ferroelectric orthorhombic (Pca2_1) Hf$_{0.5}$Zr$_{0.5}$O$_2$(111) sandwiched between short-circuited Rh(111) electrodes (6 cation planes thick, ordered alloy, fcc Rh strained to fit the film, abrupt single-domain model, polarization counted from cubic fluorite, with 1/2 O removed for each outermost cation at its top interface, polarized toward the top interface, at the interface that the polarization points away from) was studied in r²SCAN+rVV10 (remark: not checked against measurements), where its areal density of contacts from the film's Hf to the electrode's Rh equals 15.5 per nm², its shortest length of contacts from the film's Hf to the electrode's Rh equals 2.96 Å and its mean length of contacts from the film's Hf to the electrode's Rh equals 3.39 Å.